{"compound": "TiIn", "space_group": "P4/mmm", "method": "DFT (r2SCAN)", "bulk modulus B [GPa]": 94}
{"compound": "hexagonal Ni2Ge (dinickel germanide)", "space_group": "P63/mmc", "method": "r²SCAN, harmonic", "largest vibrational wavenumber at the Brillouin-zone centre (r2SCAN, LO shift omitted) [cm⁻¹]": 297, "largest imaginary phonon frequency (r2SCAN, given as negative, 0 if none) [cm⁻¹]": -39, "frequency of the lowest-lying optic mode at the Brillouin-zone centre (r²SCAN, imaginary taken as negative) [cm⁻¹]": 98, "highest phonon frequency calculated with r2SCAN [cm⁻¹]": 312, "r2SCAN frequency of the softest cell-doubling mode (imaginary shown as negative) [cm⁻¹]": -39}
{"compound": "orthorhombic K2GeP2", "space_group": "Ibam", "method": "strained cells' levels (r²SCAN, without spin-orbit coupling)", "deformation potential constant for holes [eV]": 1.4}
{"compound": "monoclinic SnSi2O6", "space_group": "C2/c", "method": "hybrid DFT (HSE06)", "calculated E_g [eV]": 5.3}
{"compound": "monoclinic Tb2MgTiO6", "space_group": "P21/c", "method": "DFT (r2SCAN)", "bulk modulus B [GPa]": 180}
{"compound": "rhombohedral SrAl2O(BO3)2", "space_group": "R-3c", "method": "DD-r²SCANH with spin-orbit coupling", "calculated E_g [eV]": 8.9}
{"compound": "SrAlGeF", "space_group": "P3m1", "system": "temperature: 300", "method": "DFT (r2SCAN)", "κ_ph ∥ c (300 K, BTE, r2SCAN) [W/(m K)]": 4.12, "lattice thermal conductivity enhancement on isotopic purification at 300 K (r2SCAN) [%]": 0.94}
{"compound": "rhombohedral GeSb3Se6", "space_group": "R3", "method": "r²SCAN+rVV10, from the Fermi surface", "direction-averaged plasma frequency [eV]": 1.59}
{"compound": "rhombohedral Mo3Se3Br", "space_group": "R-3", "system": "temperature: 300", "method": "Boltzmann equation in PET-OMat, on a structure that the potential relaxed and DFT didn't", "remark": "without scattering by electrons or spins; metallic, and in good metals electrons carry most of the heat; the lattice part leaves out scattering by electrons, so may be too high", "average phonon thermal conductivity at 300 K from Boltzmann transport with an ML potential [W/(m K)]": 3.73, "lattice thermal conductivity along the most conductive direction at 300 K from the Boltzmann transport equation with a machine-learned potential [W/(m K)]": 4.00, "Boltzmann-transport lattice thermal conductivity κ_l along the poorest-conducting direction at 300 K from a machine-learned force field [W/(m K)]": 3.60, "max-to-min anisotropy ratio of the phonon thermal conductivity at 300 K from BTE calculations with a machine-learned force field": 1.11, "κ_L,avg (300 K, isotopically pure, BTE, MLIP) [W/(m K)]": 3.77, "κ_ph(300 K) along a from Boltzmann transport with a machine-learned force field [W/(m K)]": 3.60}
{"compound": "tetragonal Ra4Bi2O", "space_group": "I4mm", "method": "r²SCAN+rVV10", "bulk modulus B [GPa]": 31}
{"compound": "cubic K3VO4 (potassium orthovanadate)", "space_group": "P213", "method": "hybrid DFT (HSE06)", "calculated smallest valence-to-conduction band separation at the same k-point [eV]": 5.74}
{"compound": "orthorhombic ZnAlON", "space_group": "Pmc21", "method": "r²SCANh, of the electrons alone, at long wavelengths", "birefringence Δn": 0.068, "optical index n": 1.999}
{"compound": "monoclinic Ba2NdAlO5", "space_group": "P21", "system": "temperature: 300, mass of: Ba, mass: 40.0", "method": "Boltzmann equation in r²SCAN, with Ba's mass set to 40", "relative coherence contribution to the lattice thermal conductivity at 300 K (BTE, r2SCAN, one element's mass changed) [%]": 53.00, "four-phonon contribution to the total scattering rate of heat-carrying phonons at 300 K with one element's mass modified (BTE, r2SCAN) [%]": 20.0, "κ-weighted median phonon MFP at 300 K with mass substitution on one element (Boltzmann transport, r2SCAN meta-GGA) [nm]": 1.2, "lattice thermal conductivity along the a axis at 300 K from the Boltzmann transport equation in r2SCAN with the atomic mass of one element changed [W/(m K)]": 1.16, "κ_L along b at 300 K (r2SCAN, phonon BTE, modified mass for one element) [W/(m K)]": 1.16, "lattice thermal conductivity along the c axis at 300 K (BTE, r2SCAN, one element's mass modified) [W/(m K)]": 1.10}
{"compound": "tetragonal ScIr2B2", "space_group": "I4/mmm", "method": "DFT (r2SCAN)", "volume [Å³/atom]": 12}
{"compound": "TlCuPSe3", "space_group": "P21/c", "method": "r²SCAN+rVV10", "calculated E_g [eV]": 1.8}
{"compound": "rhombohedral AlGeTe3", "space_group": "R-3", "method": "hybrid DFT (HSE06)", "calculated E_g [eV]": 1.7}
{"compound": "orthorhombic ordered Hg0.25Zn0.75Te", "space_group": "Pmn21", "method": "Boltzmann equation in r²SCAN", "r2SCAN BTE coherent share of κ_lat at 300 K [%]": 4.00, "highest-to-lowest directional ratio of lattice thermal conductivity κ_l at 300 K obtained by solving the BTE with r2SCAN force constants": 1.39, "κ_lat along the lowest-conductivity axis (T = 300 K, r²SCAN) [W/(m K)]": 2.13, "average relative linewidth ⟨Γ/ω⟩ at 300 K from the r2SCAN phonon Boltzmann equation [%]": 1.60, "BTE-calculated mean phonon thermal conductivity κ_ph at 300 K using the r²SCAN functional [W/(m K)]": 2.54}
{"compound": "trigonal CdNi2F6", "space_group": "P-31m", "method": "Boltzmann equation in r²SCAN+U", "proportion of κ_lat carried by intermode tunnelling at 300 K calculated with r2SCAN+U [%]": 4.1, "mean phonon Γ/ω (r2SCAN+U, 300 K) [%]": 2.0}
{"compound": "tetragonal Mg2CdO3 (110)", "space_group": "I4/mmm", "method": "r²SCAN+rVV10", "E_surf [J/m^2]": 0.9}
{"compound": "hexagonal NaRh6As4", "space_group": "P-6m2", "method": "DFT (r2SCAN)", "bulk modulus B [GPa]": 181}
{"compound": "orthorhombic CaPtCd", "space_group": "Pnma", "method": "DFT (r2SCAN)", "ρ [g cm⁻³]": 8.73, "decomposition energy (negative if stable) [meV per atom]": -20, "cohesion energy [eV per atom]": 3.74, "Fermi-level density of states [per eV per atom]": 0.34}
{"compound": "GaV3O9", "space_group": "C2/m", "method": "r²SCAN+U", "bulk modulus B [GPa]": 101}
{"compound": "VFe6Ge", "space_group": "P4/mmm", "system": "(113) surface", "method": "DFT (r2SCAN)", "E_surf [J/m^2]": 2.2}
{"compound": "orthorhombic Sc4ZnS2", "space_group": "Cmcm", "method": "DFT-PBEsol", "ρ [g cm⁻³]": 3.87, "decomposition energy (negative if stable) [meV per atom]": 8, "Fermi-level density of states [per eV per atom]": 0.78}